Calculated properties

Zr3MoPt2Si3 [Amm2, #38] / DFT-PBEsol / compression modulus: 197 GPa
LaTaSi3 [P63/mmc, #194] / PET-OMAD-S (machine-learned potential) / second-order elastic constant C44: 59.11 GPa / Voigt-Reuss-Hill Poisson ratio ν_VRH: 0.264 / longitudinal sound speed in the polycrystalline material: 5.503 km s⁻¹ / polycrystalline transverse sound velocity: 3.117 km s⁻¹ / Debye temperature from elastic constants: 388.3 K
CaNb2Pt2 [I4/mmm, #139] / PET-OMat-S (machine-learned potential) / formation enthalpy: -0.4 eV atom⁻¹
zinc-blende GaSb [F-43m, #216], +2.4% (111) biaxial strain / DFT-PBEsol / strain energy: 10.98 meV per atom / average in-plane stress (σxx + σyy)/2 (tensile > 0): 2.517 GPa
In3AlSe6 [Cm, #8] / DSH / computed band-gap energy: 1.3 eV
InAl2P2Sb [I-4m2, #119] / PET-OMat-S (machine-learned potential) / second-order elastic constant C44: 42.37 GPa / Voigt-Reuss-Hill Poisson ratio ν_VRH: 0.270 / hardness (Vickers, empirical estimate): 4.988 GPa / longitudinal sound speed in the polycrystalline material: 5.241 km s⁻¹ / polycrystalline transverse sound velocity: 2.942 km s⁻¹ / Debye temperature from elastic constants: 330.9 K
Sr2CaSnTeSe3 [Pm] / DFT (r2SCAN) / cell volume per atom: 31 Å³/atom
CaAg2GaS4 [I-42m, #121] / hybrid DFT (HSE06) / computed band-gap energy: 0.0 eV
AgGaGeSe4 [I-4, #82] / r²SCAN+D3(BJ) / cell volume per atom: 25 Å³/atom
ScIr2NiB [P4/mmm, #123] / HSEsol / cell volume per atom: 13 Å³/atom
Cs2InScS4 [P-3m1, #164] / DFT (r2SCAN) / formation enthalpy: -1.5 eV atom⁻¹
K3TlBr4 [Pm-3m, #221] / DFT-PBEsol / compression modulus: 17 GPa
SbSO [I4/mmm, #139], -1% strain applied along the [110] axis / PET-MAD-S 1.6 (machine-learned potential) / strain energy: 1.076 meV per atom / applied uniaxial stress (σ > 0 for tension): -1.907 GPa
CaLaRu4P4 [Cmmm] / DFT (r2SCAN) / cell volume per atom: 17 Å³/atom
HfSiC2 [P3m1, #156], -1% strain applied along the [0001] axis / DFT-PBEsol / strain energy: 0.625 meV per atom / applied uniaxial stress (σ > 0 for tension): -1.381 GPa
SnGe3C8 [P3m1, #156] / GFN1-xTB (tight binding) / lowest optical phonon frequency at Γ (imaginary shown as negative): 58.44 1/cm